DFT results

Calculations on AlYO3 (space group No. 156) with vdW-DF-cx (remark: without LO-TO splitting) yield a highest optical phonon frequency at Γ of 698 cm⁻¹.
With rigid-ion Morse (force field), we obtain for GeSiO4 (space group No. 65) (-1% biaxial strain in the (001) plane) (remark: without LO-TO splitting) a highest optical phonon frequency at Γ of 1021 cm⁻¹.